Simulation summary

amorphous InGaZnO4 (cooled at 270 K/ps), O atom (bonded to 1 In and 2 Ga; 3.00 Å from the defect) at an O vacancy (charge +2; the missing O was bonded to 2 In and 1 Ga; nearest metals Ga at 1.9 Å, In at 2.4 Å, In at 2.6 Å, Ga at 3.5 Å and Ga at 3.5 Å) / DFT-r2SCAN (remark: not checked against measurements; a learned potential made the glass; without the cell's charged background, about 0.2 eV higher per unit of positive charge; with the core hole its sign may differ) / initial-state O 1s binding-energy shift (relative to its element's mean in the defect-free film): 0.37 eV / initial-state O 1s binding-energy shift (relative to the same atom without the defect): 0.25 eV